With the Boltzmann equation for a metal (r2SCAN, scaled by Ziman's formula, with PBEsol's spin-orbit correction), we obtain for Pd6AuSb in Fm-3m (spin-orbit: if heavy) a resistivity due to phonon scattering at 77 K, calculated with Ziman's formula of 5.06 micro-ohm cm.

With the Boltzmann equation for a metal (r2SCAN, scaled by Ziman's formula, with PBEsol's spin-orbit correction), we obtain for Ta3Os in Pm-3n (spin-orbit: if heavy) a resistivity due to phonon scattering at 77 K, calculated with Ziman's formula of 4.09 micro-ohm cm.

Calculations on HfTe4 in P4/mcc with the Boltzmann equation for a metal (r2SCAN, scaled by Ziman's formula, with PBEsol's spin-orbit correction) yield a resistivity due to phonon scattering at 77 K, calculated with Ziman's formula of 18.03 micro-ohm cm.

With the Boltzmann equation for a metal (r2SCAN, scaled by Ziman's formula, with PBEsol's spin-orbit correction), we obtain for Ta3Ru in Fm-3m (spin-orbit: if heavy) a resistivity due to phonon scattering at 77 K, calculated with Ziman's formula of 1.48 micro-ohm cm.

Calculations on WMoAlB2 in Cmcm (spin-orbit: if heavy) with the Boltzmann equation for a metal (r2SCAN, scaled by Ziman's formula, with PBEsol's spin-orbit correction) yield a resistivity due to phonon scattering at 77 K, calculated with Ziman's formula of 1.20 micro-ohm cm.

Calculations on HfTiB2 in Pmc21 (spin-orbit: if heavy) with the Boltzmann equation for a metal (r2SCAN, scaled by Ziman's formula, with PBEsol's spin-orbit correction) yield a resistivity due to phonon scattering at 77 K, calculated with Ziman's formula of 1.74 micro-ohm cm.

Calculations on In3Te4 in R-3m (spin-orbit: if heavy) with the Boltzmann equation for a metal (r2SCAN, scaled by Ziman's formula, with PBEsol's spin-orbit correction) yield a resistivity due to phonon scattering at 77 K, calculated with Ziman's formula of 22.83 micro-ohm cm.

Calculations on TaMo3 in Fm-3m (spin-orbit: if heavy) with the Boltzmann equation for a metal (r2SCAN, scaled by Ziman's formula, with PBEsol's spin-orbit correction) yield a resistivity due to phonon scattering at 77 K, calculated with Ziman's formula of 0.69 micro-ohm cm.